| Crystal | Symmetry | Method | Computed band gap with SOC [eV] |
|---|---|---|---|
| Sc2FeIr9 | P4/mmm, #123 | r²SCAN | 0.00 |
| Ti3PtC | Cmcm, #63 | r²SCAN | 0.00 |